DFT results

r2SCAN+rVV10 gives RbCaBi (P4/nmm) an electron mass (in the ab plane) of 0.18 m_e and an electron mass (along c) of 0.24 m_e.
r²SCAN predicts that O3PdRa (P63/mmc) has an electron mass (in the ab plane) of 2.0 m_e and an electron mass (along c) of 0.72 m_e.
r²SCAN predicts that Rb2Mo2O7 (P-1) has an electron mass (at 4° from b) of 4.1 m_e, an electron mass (at 14° from [10−1]) of 13 m_e and an electron mass (at 11° from [101]) of 40 m_e.
r2SCAN+U gives FeLaO6SrV (P1) an electron mass (at 6° from a) of 1.9 m_e, an electron mass (at 7° from b) of 2.4 m_e and an electron mass (normal to the ab plane) of 12 m_e.
r²SCAN gives Ca5Ge2N6 (C2/m) an electron mass (at 25° from the normal to the bc plane) of 0.32 m_e, an electron mass (along b) of 0.37 m_e and an electron mass (along [10−1]) of 0.39 m_e.
r2SCAN+rVV10 gives C10H20O3S2 (P-1) an electron mass (at 3° from [1−11]) of 2.4 m_e, an electron mass (at 2° from [1−1−1]) of 13 m_e and an electron mass (at 15° from [110]) of 40 m_e.
r2SCAN+U+rVV10 predicts that K2Tl2CrCl6 (C2/m) has an electron mass (along [101]) of 1.1 m_e, an electron mass (along b) of 2.4 m_e and an electron mass (along [10−1]) of 7.1 m_e.
r²SCAN predicts that Ag2GdO4Pr (P-3m1) has an electron mass (in the ab plane) of 0.87 m_e and an electron mass (along c) of 0.42 m_e.